Simulation summary

DFT-HSE06 gives orthorhombic AgZnCdTlS4 (space group Ama2, orthorhombic) a relative energy vs. I-4 ordering of 11.51 meV/atom. revPBE0 predicts that orthorhombic BiGa2AlN4 (space group Aem2, orthorhombic) (remark: doubtful: it includes the strain energy of another functional's geometry) has a relative energy vs. I-4 ordering of 2.168 meV/atom. DFT (LDA) gives orthorhombic CdHgZn2S4 (space group Fmm2, orthorhombic) (remark: doubtful: it includes the strain energy of another functional's geometry) a relative energy vs. I-4 ordering of 10.39 meV/atom. DFT-r2SCAN predicts that orthorhombic Ag2GaBSe4 (space group Ama2, orthorhombic) (remark: doubtful: it includes the strain energy of another functional's geometry) has a relative energy vs. I-4 ordering of 74.92 meV/atom.